crystal	space group	case	functional	remark	result
NiSi	Pnma	Pt-H pair (Pt on Ni's site and interstitial H), MnP type structure, 96-site supercell, 3.73 Å apart, sharing no host neighbours, H beside 3 Ni and 2 Si	DFT (r2SCAN)	-	change in the relaxation volume on pairing -0.1 Å³; largest displacement of a host atom 0.15 Å; Bader charge of Pt -1.63 e; shortest Pt-Si distance 2.36 Å; displacement of Pt off the lattice site 0.03 Å; Bader charge of H -0.28 e
amorphous In-Ga-Zn oxide (In:Ga:Zn = 1:1:2)	-	O atom (of a hydroxyl; neighbours Zn at 1.90 Å (which has 4 O), Zn at 2.03 Å (4 O), Zn at 2.19 Å (4 O); H at 1.001 Å; 1.0 Å from the defect) at interstitial H (charge -1; as a hydroxyl; nearest metals Zn at 2.4 Å, Zn at 2.5 Å, Zn at 2.6 Å, Zn at 2.7 Å and In at 2.8 Å)	DFT (r2SCAN)	not checked against measurements; a learned potential made the glass; it may ionize in a larger cell; metals trap two of the electrons, and in HSE06 such forms are almost never as stable as charge +1; without the cell's charged background, about 0.2 eV higher per unit of positive charge; with the core hole its sign may differ	initial-state O 1s binding-energy shift (relative to its element's mean in the defect-free film) 0.04 eV; initial-state O 1s binding-energy shift (relative to the same atom without the defect) -0.35 eV